First-principles data

clean Ru(0001) surface, (2,4-dimethylpentadienyl)(ethylcyclopentadienyl)ruthenium adsorbed on a full inhibitor layer of pyridine (bound by pyridine → pyridine*; 2.5 per nm²), cell footprint 1.57 nm²
functional: r2SCAN+rVV10
shortest H–N distance between the molecule and an inhibitor (H in the molecule, N in the inhibitor): 2.41 Å
h(Ru) of the precursor above the uppermost heavy atom of the unperturbed layer: 4.1 Å
net Bader charge of the adsorbed molecule: 0.00 e

amorphous SiO2 with 4.1 OH per 100 Å² of surface, tetrakis(dimethylamido)hafnium adsorbed on a full inhibitor layer of benzotriazole (bound by benzotriazole + OH* → C6H4N3* + H2O; 2.1 per nm²), cell footprint 1.45 nm²
functional: r2SCAN+rVV10
remark: one patch of a glass that a learned potential made; the slab has a lower form
shortest H–N distance between the molecule and an inhibitor (H in the molecule, N in the inhibitor): 2.53 Å
h(Hf) of the precursor above the uppermost heavy atom of the unperturbed layer: 0.5 Å
net Bader charge of the adsorbed molecule: 0.02 e